Calculated properties

rev-vdW-DF2 run on clean β-Ga2O3(010) slab, ordered monolayer of the alcohol C18H38O (R-OH → RO* + H*, R = octadecyl, H* on a surface anion), coverage 1.46 molecules nm⁻², 1 per surface cell (remark: includes a rearrangement of the surface) finished: number of gauche defects in the chains = 0 per cell, average number of molecule–surface bonds = 1 per molecule, bond distance between the adsorbate O and the surface Ga = 1.83 angstrom